Calculated properties

monoclinic hafnium oxide, In at the Hf position paired with Lu at the Hf position (In$_{Hf}$–Lu$_{Hf}$), net spin 1 μB at charge -1 and 0 μB at charge -2, in a metastable form at charge -2 by DD-r2SCAN (remark: one charge is never the lowest (negative U); the pair isn't bound at some charges; the host also self-traps holes; such values missed their lab check) => vertical photoionization energy (hole release from charge -1) 2.82 eV